tetragonal SrTiO3 (I4/mcm), Mn on Ti's site, charge 0, spin 3/2, about C1 symmetry, nucleus: O with 1 Mn at 1.94 Å, 1 Ti at 1.94 Å and 3 Sr at 2.67 to 2.78 Å, 1.94 Å from the atom with the most spin | DFT-HSE06 (remark: some of the distortion may be the host's own; its structure isn't quite that of the measured centre) | ¹⁷O principal hyperfine coupling constant (smallest in magnitude): -1.46 MHz | ¹⁷O principal hyperfine coupling constant (middle by magnitude): -1.63 MHz | largest-magnitude principal value of the ¹⁷O hyperfine tensor: 5.29 MHz | core-polarisation term of the isotropic ¹⁷O HFCC: -0.05 MHz
alpha-Al$_{2}$O$_{3}$, nearest-neighbor Hf$_{Al}$–V$_{O}$ pair, charge -2, spin 1/2, about C1 symmetry, nucleus: O with 4 Al at 1.88 to 1.93 Å, 3.38 Å from the atom with the most spin | DFT-HSE06 | ¹⁷O principal hyperfine coupling constant (smallest in magnitude): -28.0 MHz | ¹⁷O principal hyperfine coupling constant (middle by magnitude): -28.1 MHz | largest-magnitude principal value of the ¹⁷O hyperfine tensor: -36.9 MHz | core-polarisation term of the isotropic ¹⁷O HFCC: 1.75 MHz